DFT results

| formula | space group | functional | result |
|---|---|---|---|
| BaAl<sub>2</sub>S<sub>4</sub> (barium aluminum sulfide) | I422 | r2SCAN+rVV10 | ab-plane hole mass 2.2 mₑ; m<sub>h</sub>* (∥ c) 1.7 mₑ |
| YNi<sub>2</sub>Sn<sub>2</sub> | I4/mmm | r²SCAN | bandgap calculated with spin–orbit coupling (SOC) 0.00 eV |
| Li<sub>6</sub>MnFe(CO<sub>3</sub>)<sub>2</sub>(PO<sub>4</sub>)<sub>2</sub> | Pm | HSE | magnitude of the largest Mn magnetic moment within atomic spheres 4.16 μ_B; magnitude of the largest Fe magnetic moment within atomic spheres 3.44 μ_B |
| ScTaRu2 | P4/mmm | r²SCAN | E<sub>f</sub> -0.68 eV/atom |
| Y<sub>3</sub>Pd<sub>2</sub>Ga<sub>9</sub> | Immm | r²SCAN | imaginary part of the interband dielectric function at 0.5 eV 65; imaginary part of the interband dielectric function at 0.75 eV 42; imaginary part of the interband dielectric function at 1 eV 32; imaginary part of the interband dielectric function at 1.25 eV 36; imaginary part of the interband dielectric function at 1.5 eV 33; imaginary part of the interband dielectric function at 2 eV 33 |
| Mg5Zr3 | Cmmm | r²SCAN | E<sub>f</sub> 0.06 eV/atom |
| ordered LaSn<sub>0.5</sub>Ge<sub>0.5</sub> | P2<sub>1</sub>/m | r²SCAN | real part of the dielectric function at 633 nm 5.8; ε<sub>2</sub> at 633 nm 16 |
| RhInGa3 | P1 | r²SCAN | Fermi-level density of states 0.30 per eV per atom |
| Pd<sub>2</sub>Pt<sub>2</sub>P | Ccc2 | r²SCAN | imaginary part of the interband dielectric function at 0.5 eV 103; imaginary part of the interband dielectric function at 0.75 eV 55; imaginary part of the interband dielectric function at 1 eV 41; imaginary part of the interband dielectric function at 1.25 eV 32; imaginary part of the interband dielectric function at 1.5 eV 27; imaginary part of the interband dielectric function at 2 eV 19 |
| BaPt<sub>4</sub>B | P6/mmm | r²SCAN | mean Bader effective charge Q<sub>B</sub> of Ba 1.33 e; mean Bader effective charge Q<sub>B</sub> of Pt -0.41 e; mean Bader effective charge Q<sub>B</sub> of B 0.30 e |
| MgNi(TeO3)2 | C2/c | r2SCAN+U | first-neighbor distance r(Te–O) 1.87 angstrom; first-neighbor distance r(Mg–O) 2.02 angstrom; first-neighbor distance r(Ni–O) 2.08 angstrom |
| AgRhF<sub>4</sub> | C2/c | HSE | theoretical minimum direct band gap 3.38 eV; bandgap calculated with spin–orbit coupling (SOC) 3.23 eV |